crystal & method & remark & result \\
\hline
a-Fe-Y-B-Si (20 at.% Y, 13 at.% B and 12 at.% Si, balance Fe) & r2SCAN & a learned potential made the glass & density 5.930 g/cm^3; average coordination number 11.3; mean bond length 2.700 Å; formation energy per atom -0.0891 eV per atom \\
melt-quenched amorphous Zr17.5Al11.5Hf4.1Y4.1O55.3N7.5 & r²SCAN with HSE06's shift & a learned potential made the glass & theoretical E_Tauc 4.29 eV; refractive index n at λ = 633 nm 2.113 \\